First-principles data

Pd$_2$Si$_5$GeP$_4$ in P1, triclinic (ε_[010] = -1.5%, uniaxial) was studied in HSE06, where its average volume per atom equals 17.1 A^3/atom. Within MS0, UPtIn in P-62m, hexagonal is found to have an average DOS within approximately ±0.2 eV of the Fermi level of 1.131 states/eV per atom, a spin polarisation in the vicinity of the Fermi level of 58.95 % and a largest atomic spin magnetic moment of 2.277 μ_B. Within PBEsol, BaSr2CaHf2Ti2O12 in R3m is found to have a calculated minimum direct band gap of 2.553 eV. Within PET-OMat-S (machine-learned potential), Ca4Pd4AlCd in Pmmm is found to have a bulk elastic modulus of 59 GPa. Within r2SCAN, Ni$_2$MnSb in Pm-3m, cubic is found to have an average DOS within approximately ±0.4 eV of the Fermi level of 0.476 states/eV per atom, a spin polarisation in the vicinity of the Fermi level of -15.07 % and a largest atomic spin magnetic moment of 3.837 μ_B. Co$_4$RhNiAl$_6$ in Imm2, orthorhombic was studied in HSE12s, where its average DOS within approximately ±0.4 eV of the Fermi level equals 0.287 states/eV per atom, its spin polarisation in the vicinity of the Fermi level equals -21.27 % and its largest atomic spin magnetic moment equals 1.629 μ_B. Within RPA@r²SCAN, PbSe in Pm-3m, cubic is found to have a ΔE$_f$ of -0.41 eV/atom. In the lab, PbSe (clausthalite, Fm-3m) shows a formation enthalpy of -100 kJ/mol (298.15 K). Within r2SCAN, Pd$_3$Ge in P6$_3$/mmc, hexagonal is found to have a ΔE$_f$ of -0.32 eV/atom. Within LDA, Co$_4$Pt$_5$Ni in P4/mmm, tetragonal (P = 1.5 GPa) is found to have a calculated VBM–CBM gap of 0.00 eV. Within TM, ScGeNO$_2$ in I2$_1$2$_1$2$_1$, orthorhombic (remark: doubtful: it includes the strain energy of another functional's geometry) is found to have a ΔE$_f$ of -1.85 eV/atom. Ca$_4$SbS$_2$Cl in I4/mmm, tetragonal was studied in HSE06, where its calculated VBM–CBM gap equals 2.02 eV. Within SevenNet-l3i5 (machine-learned potential), Pb$_4$CGe$_3$ in P3m1, trigonal (remark: doubtful: it relaxed to a cell whose proportions differ from the given one's by over 8%) is found to have an average volume per atom of 28.7 A^3/atom.